Os$_3$Sc$_2$Pa (space group #164)
functional: r2SCAN
imaginary part of the dielectric constant due to interband transitions at 0.5 eV: 12
imaginary part of the dielectric constant due to interband transitions at 0.75 eV: 18
imaginary part of the dielectric constant due to interband transitions at 1 eV: 25
imaginary part of the dielectric constant due to interband transitions at 1.25 eV: 30
imaginary part of the dielectric constant due to interband transitions at 1.5 eV: 29
imaginary part of the dielectric constant due to interband transitions at 2 eV: 23